First-principles data

- wurtzite ZnO (space group P63mc), at 7.5 GPa: r2SCAN hole effective mass mh* harmonically averaged over directions 0.577 mₑ; vs experiment: ZnO (wurtzite, P63mc) at ambient pressure: hole mass = 0.59 m_e
- ScInN2 (space group P3m1): PBEsol (remark: doubtful) hole effective mass mh* harmonically averaged over directions 0.579 mₑ